Calculated properties

* ZrZn5 (P2/m): r2SCAN+SOC mean density of states in a window of roughly ±0.4 eV centred on E<sub>F</sub> 0.363 states/eV per atom
* Pt2In (P-1): r2SCAN+SOC mean density of states in a window of roughly ±0.4 eV centred on E<sub>F</sub> 0.376 states/eV per atom
* MoW<sub>5</sub>Ru<sub>2</sub>C<sub>2</sub>N<sub>2</sub> (No. 5): DFT-r2SCAN mean density of states in a window of roughly ±0.4 eV centred on E<sub>F</sub> 0.479 states/eV per atom, highest phonon frequency at q = 0 for the cell used in the calculation 716.7 cm⁻¹, mixing energy relative to Mo<sub>3</sub>RuCN and W<sub>3</sub>RuCN in the Imm2 structure 1.439 meV/atom
* ZrAlB<sub>4</sub> (No. 51), 2:2 superlattice: DFT-r2SCAN mean density of states in a window of roughly ±0.4 eV centred on E<sub>F</sub> 0.153 states/eV per atom